Computed values

Q: What does hybrid DFT (HSE06) give for a pair made of a substitutional germanium impurity at the aluminum site and a substitutional hafnium impurity at the aluminum site (GeAl–HfAl) in wurtzite AlN in P6₃mc, no. 186 (charge +1, spin 1/2, about C1 symmetry, nucleus: Al with 4 N at 1.87 to 1.90 Å, 3.15 Å from the atom with the most spin) (remark: this charge is never the stable one; the isotropic part lacks core polarization)?
A: The principal ²⁷Al hyperfine value (smallest in size) is 16.7 MHz, the principal ²⁷Al hyperfine value (middle in size) is 17.1 MHz and the principal ²⁷Al hyperfine value (largest in size) is 21.3 MHz.

Task: estimate the hybrid DFT (HSE06) result for Hf on Al's site next to a vacancy of Al in α-Al2O3 in R-3c (charge +2, spin 2, about C1 symmetry, nucleus: Al with 6 O at 1.82 to 1.95 Å, 1.95 Å from the atom with the most spin, mean of 2 alike) (remark: the ground state is unsure; the isotropic part lacks core polarization).
Answer: principal ²⁷Al hyperfine value (smallest in size) -8.46 MHz, principal ²⁷Al hyperfine value (middle in size) -8.73 MHz and principal ²⁷Al hyperfine value (largest in size) -9.64 MHz